First-principles data

Task: estimate the HSE06 on r2SCAN geometries result for a Ga atom (bonded to 4 O; 3.82 Å from the defect) at an O vacancy holding one H (charge -1; as H on metal; the missing O was bonded to 1 In, 1 Ga and 2 Zn; nearest metals Zn at 1.7 Å, Ga at 2.0 Å, Zn at 2.3 Å, In at 2.5 Å and Zn at 3.2 Å) in amorphous InGaZnO4 with a low mass density of 4.75 g cm⁻³ (remark: such values missed their lab check; a learned potential made the glass; it may ionize in a larger cell; metals trap two of the electrons, and in HSE06 such forms are almost never as stable as charge +1).
Answer: quadrupole coupling C_Q of ⁷¹Ga 18.9 MHz

Task: estimate the r2SCAN result for a Ga atom (bonded to 5 O at 1.89 to 2.06 Å) in Ga2O3 in the amorphous state (pristine structure from quench run 1) (remark: such values missed their lab check; a learned potential made the glass).
Answer: quadrupole coupling C_Q of ⁷¹Ga -6.7 MHz and field-gradient asymmetry η 0.79

Q: What does r2SCAN give for a Ga atom (bonded to 4 O; 3.92 Å from the defect) at an O vacancy holding two H (charge +2; as one H on metal and a hydroxyl; the missing O was bonded to 1 In and 2 Ga; nearest metals Ga at 1.6 Å, Ga at 2.0 Å, In at 2.6 Å, Ga at 3.2 Å and Ga at 3.3 Å) in non-crystalline In–Ga–Zn oxide with [In]:[Ga]:[Zn] = 1:4:1 (remark: such values missed their lab check; a learned potential made the glass)?
A: The quadrupole coupling C_Q of ⁷¹Ga is 11.3 MHz and the field-gradient asymmetry η is 0.53.

Q: What does HSE06 on r2SCAN geometries give for a Ga atom (bonded to 4 O; 3.95 Å from the defect) at an O vacancy holding one H (charge -1; as H on metal; the missing O was bonded to 1 In, 1 Ga and 1 Zn; nearest metals Zn at 1.8 Å, In at 2.3 Å, Ga at 2.8 Å, Zn at 3.2 Å and Ga at 3.5 Å) in amorphous In-Ga-Zn oxide (In:Ga:Zn = 1:3:2) (remark: such values missed their lab check; a learned potential made the glass; metals trap two of the electrons, and in HSE06 such forms are almost never as stable as charge +1; includes a lasting rearrangement of the glass)?
A: The quadrupole coupling C_Q of ⁷¹Ga is 16.8 MHz.

Task: estimate the LAK on r2SCAN geometries result for a Ga atom (bonded to 4 O; 3.33 Å from the defect) at an O vacancy holding one H (charge -1; as H on metal; the missing O was bonded to 1 In, 1 Ga and 1 Zn; nearest metals In at 2.0 Å, Zn at 2.1 Å, Ga at 2.6 Å, Ga at 3.2 Å and Zn at 3.5 Å) in amorphous In-Ga-Zn oxide (In:Ga:Zn = 1:2:1) (remark: such values missed their lab check; a learned potential made the glass; metals trap two of the electrons, and in HSE06 such forms are almost never as stable as charge +1; includes a lasting rearrangement of the glass).
Answer: quadrupole coupling C_Q of ⁷¹Ga 9.7 MHz

Q: What does HSE06 on r2SCAN geometries give for a Ga atom (bonded to 4 O; 3.46 Å from the defect) at an O vacancy (charge +2; the missing O was bonded to 2 In and 1 Ga; nearest metals In at 2.3 Å, Ga at 2.4 Å, In at 2.4 Å, In at 2.7 Å and Ga at 3.5 Å) in amorphous In-Ga-Zn oxide (In:Ga:Zn = 2:1:1) (remark: such values missed their lab check; a learned potential made the glass; includes a lasting rearrangement of the glass)?
A: The quadrupole coupling C_Q of ⁷¹Ga is 18.5 MHz.

Task: estimate the HSE06 on r2SCAN geometries result for a Ga atom (bonded to 4 O at 1.81 to 1.90 Å) in non-crystalline In–Ga–Zn oxide with [In]:[Ga]:[Zn] = 2:2:1 (pristine structure from quench run 2) (remark: such values missed their lab check; a learned potential made the glass).
Answer: quadrupole coupling C_Q of ⁷¹Ga 21.9 MHz